At the revPBE+SOC level, indium (Im3̄m, no. 229) (+2% uniaxial strain along [111]) shows a density of states within about 0.2 eV of the Fermi level of 0.470 states/eV per atom and a mean Fermi velocity of 14.45 10⁵ m/s.
According to optB88-vdW, NbWSe₃Te (P3m1, no. 156) (+0.75% biaxial strain in the (0001) plane) has a density of states within about 0.2 eV of the Fermi level of 0.633 states/eV per atom.